orthorhombic HfRuAl (Cmcm); r2SCAN; interband ε2 (3 eV): 15; interband ε2 (5 eV): 9.2
AcFePtO6 (P312); r²SCAN+U; Neel temperature: 25 K; mean field temperature: 35 K; Curie Weiss temperature: 26 K; magnon bandwidth: 8.6 meV; fastest magnon speed: 1.2 km/s; slowest magnon speed: 0.66 km/s